| formula | space group | case | functional | remark | substitutional energy [eV] |
|---|---|---|---|---|---|
| Al5GaSb6 | P3m1 | tin dopant on an aluminum site (site 1 of 5), on 1 of 15 sublattice sites | DFT (LDA) | doubtful | 1.0 |